crystal & system & method & remark & result \\
\hline
Si & Ga$_{\mathrm{Si}}$-V$_{\mathrm{Si}}$ complex, net spin 0 μB at charge +1 and 1 μB at charge 0 & DD-r²SCAN & the carrier changes its orbital on the way; such barriers missed their lab check, and real ones can be far lower & Marcus electron-capture barrier, q = +1 1.38 eV; classical hole-capture energy barrier from the crossing of the configuration-coordinate curves, initial charge 0 0.03 eV; E$_{b}$ (Marcus), hole capture, q = 0 0.03 eV \\
m-HfO$_{2}$ & point defect As$_{\mathrm{O}}$, on the O site with 4 Hf neighbours at a mean 2.20 Å, net spin 0 μB at charge +5 and 1 μB at charge +4, in a metastable form at charge +5 & HISS & it has rearranged away from the named sites; one charge is never the lowest (negative U); an unsure charge correction; such barriers missed their lab check, and real ones can be far lower & Marcus electron-capture barrier, q = +5 0.42 eV \\